Computed values

With optB88-vdW//rev-vdW-DF2, we obtain for the bond scission of adsorbed CH₃C(N)(O)N that gives CH₃C(O)N* and N* on copper (111) (remark: the same calculation in rev-vdW-DF2 missed its lab check) a barrier height from the adsorbed reactant to the transition state of 0.15 eV.
With HSE06 on r2SCAN geometries, we obtain for an O atom (neighbours Ga at 1.82 Å (which has 3 O), Ga at 1.89 Å (4 O), Zn at 2.18 Å (4 O); 2.22 Å from the defect) at an O vacancy holding one H (charge 0; as H on metal; the missing O was bonded to 1 In, 1 Ga and 1 Zn; nearest metals Zn at 1.7 Å, In at 2.0 Å, Ga at 2.4 Å, Ga at 3.4 Å and Ga at 3.6 Å) in InGaZnO₄ (amorphous, quench rate = 3 K/ps) (remark: not checked against measurements; a learned potential made the glass; this form is never the stable one in HSE06) an isotropic hyperfine interaction constant of the ¹⁷O nucleus of -31.9 MHz, a principal ¹⁷O HFCC (smallest in magnitude) of -16.0 MHz, a ¹⁷O hyperfine tensor eigenvalue of second-largest magnitude of -16.7 MHz and a ¹⁷O hyperfine principal value (largest in magnitude) of -63.0 MHz.
Calculations on the gas-phase reaction CrCp2 + NH3 → CrCp(NH2) + CpH with PBE0-D3(BJ) (remark: not checked against measurements; a ground state's spin is unsure) yield an enthalpy of reaction at 298 K of 110.6 kJ mol⁻¹ and a reaction entropy at 298 K and 1 bar of 43 J/(mol K).
With r2SCAN+SOC, we obtain for LaNiSi2 (Cmcm) (r2SCAN structure, axes c < a < b) a specific Sharvin conductance, (001) plane of 0.587 ×10¹⁵ S/m², a specific Sharvin conductance, (100) plane of 0.500 ×10¹⁵ S/m², a specific Sharvin conductance, (010) plane of 0.359 ×10¹⁵ S/m², a specific Sharvin conductance, (110) plane of 0.497 ×10¹⁵ S/m², a specific Sharvin conductance, (101) plane of 0.533 ×10¹⁵ S/m² and a specific Sharvin conductance, (011) plane of 0.578 ×10¹⁵ S/m².
With rev-vdW-DF2, we obtain for the bond scission of adsorbed MoO₂Cl₂ that gives MoO₂Cl* and Cl* on molybdenum (321) (remark: this method missed its lab check; it probably has a faster way to split; no saddle, as the path falls straight to the products) a peak energy of the proposed reaction pathway with respect to the adsorbed reactant of 0.20 eV and a maximum energy along the proposed reaction path, relative to the gas-phase reactant of -5.97 eV.
Calculations on the reaction O-H* + Ru(tmm)(CO)3 → O-Ru(CO)3(tmm·H)* (Ru(tmm)(CO)3 = tricarbonyl(trimethylenemethane)ruthenium) at a full inhibitor layer of butylphosphonic acid (bound by BuPO3H2 + OH* → PC4H10O3* + H2O; 3.3 per nm²) on amorphous HfO₂ surface bearing 6.7 OH groups per nm² (1.19 nm² cell, gas at 10 Pa) with transition-state theory on optB88-vdW//r2SCAN+rVV10 (remark: not checked against measurements; a higher saddle may lie on the way; from a constrained structure, not a true saddle; one patch of a glass that a learned potential made; with estimated vibrations) yield a log10[k(250 °C)/s⁻¹] for the adsorbed precursor state reacting of -13.0.
Calculations on the gas-phase ligand exchange WH2Cp2 + SiH2Cl2 → WHCp2Cl + SiH3Cl with PW6B95-D3(BJ)//ωB97X-D3(BJ) (remark: not checked against measurements) yield a ΔH‡(298 K) relative to separated reactants on the singlet surface of 127.9 kJ mol⁻¹.
Calculations on an isolated pair of neutral Li and Ga atoms (lowest electronic state found, spin-unrestricted) with scalar-relativistic r2SCAN yield an expectation value of the total spin-squared operator S² at r = 2.2 Å of 2.01.
With r2SCAN+rVV10, we obtain for initially bare α-MoO3(010), after adsorbing 1.5 HF per nm² (1.29 nm² cell) (remark: the slab may be too thin) a valence-band maximum (VBM) of the upper half-slab on the absolute vacuum scale of -8.89 eV and a LUMO level of the upper half of the slab relative to vacuum of -6.57 eV.
Calculations on the reaction Al(CH3O)I* → AlI* + CH3O* on Al-terminated Al3Ta(110) with RPBE//rev-vdW-DF2 (remark: the saddle has no imaginary mode on a rigid slab) yield a barrier height from the adsorbed reactant to the transition state of 0.71 eV.
With ωB97M-V/SMD//B3LYP-D4 with 12 explicit outer waters plus a DLPNO-CCSD(T) correction found without them, we obtain for the solution-phase equilibrium [WO₂(OH)(H₂O)₃]⁺ ⇄ [WO₂(OH)₂(H₂O)₂] + H⁺ (solvent: water) (remark: the same calculation in ωB97M-V/SMD missed its lab check; the method's mean absolute error on like measurements is 1.9 log units) a negative base-10 logarithm of the acid dissociation constant at 25 °C of 2.6.
With transition-state theory on optB88-vdW//r2SCAN+rVV10, we obtain for 1-hexyne adsorbed on amorphous Si3N4 with 4.3 NH2 and 4.3 NH per nm² (1.16 nm² cell) (remark: not checked against measurements; one patch of a glass that a learned potential made; the slab has a lower form) an Arrhenius parameter Ea of molecular desorption at 250 °C of 0.77 eV, a lg(k_des/s⁻¹), molecular desorption, T = 150 °C of 8.0, a lg(k_des/s⁻¹), molecular desorption, T = 250 °C of 9.8, a lg(k_des/s⁻¹), molecular desorption, T = 350 °C of 11.0 and a lg(k_des/s⁻¹), molecular desorption, T = 450 °C of 11.8.
With r2SCAN+rVV10, we obtain for HfO₂ in the monoclinic P21/c phase with cation-site fractions of 3.12% Gd and 3.12% Sc and a compensating O-site vacancy fraction of 1.56% (stress-free, one quasi-random Hf30GdScO63 cell) an O effective coordination number of 3.4 and an average bond length of O of 2.128 Å.
Calculations on interstitial oxygen in amorphous In₂O₃ (at a site where it rests at charge 0 as a peroxide ion, with O bonded to In at 2.16 Å, In at 2.22 Å, and O bonded to In at 2.11 Å, In at 2.33 Å, In at 2.53 Å, Fermi level at the conduction band minimum, against ½O2) with HISS (remark: a learned potential made the glass; not checked against measurements, and a related check on crystals missed; one site in one model) yield an E_f (q = 0) of 0.67 eV and an E_f (q = -2) of -0.58 eV.
Calculations on the reaction SiH3CH3(g) → SiH2CH3* + H* (dissociative adsorption) at the two atoms of the upper terrace's last dimer (bare Si and bare Si) on otherwise H-covered Si(001)-2×1 with rebonded SB steps (4.73 nm² cell) with HSE06-D3(BJ)//r2SCAN+rVV10 with a CCSD(T) cluster correction (remark: not checked against measurements) yield a binding energy before reaction (negative if bound) of -0.20 eV and an energy of the product relative to the separated reactants of -2.22 eV.
Calculations on tricarbonyl(1,3-cyclohexadiene)ruthenium adsorbed on a full inhibitor layer of ethanol (bound by EtOH → C2H5O* + ½ H2; 5.7 per nm²) on bare Ru(0001) surface (1.57 nm² cell, gas at 10 Pa) with transition-state theory on r2SCAN+rVV10 (remark: not checked against measurements; it binds more strongly between the inhibitors; rates may be too high at low temperature; with estimated vibrations) yield a common logarithm of the fraction of sites occupied by the intact molecule at equilibrium at 250 °C, disregarding reactions of -10.4.